| formula | space group | method | remark | result | expt. |
|---|---|---|---|---|---|
| GaCuS2 | Ima2 | r2SCAN meta-GGA | - | ρ 4.390 g/cm^3; avg. NN distance rNN 2.256 Å; a-axis length 7.518 Å; unit-cell edge length b 7.505 Å; unit cell dimension c 10.59 Å | GaCuS2 (gallite, I-42d): density 4.35 g/cm³ (calculated from X-ray cell) |
| NiMn2PdPt2Ru2 | C2/m | r2SCAN meta-GGA | doubtful | ρ 13.01 g/cm^3; avg. NN distance rNN 2.678 Å; a-axis length 7.520 Å; unit-cell edge length b 7.692 Å; unit cell dimension c 5.357 Å; angle β between the conventional lattice vectors a and c 134.4 degrees | - |
| Ta2W3Nb2 | R-3m | r2SCAN meta-GGA | - | ρ 15.41 g/cm^3; avg. NN distance rNN 2.788 Å; a-axis length 4.569 Å; unit cell dimension c 19.66 Å; avg. NN distance at the Nb site (8 neighbors) 2.804 Å | - |
| LuAlTa2N4O2 | Fmm2 | r2SCAN meta-GGA | - | ρ 8.797 g/cm^3; avg. NN distance rNN 1.936 Å; a-axis length 7.574 Å; unit-cell edge length b 7.725 Å; unit cell dimension c 8.412 Å; avg. NN distance at the Al site (8 neighbors) 2.546 Å | - |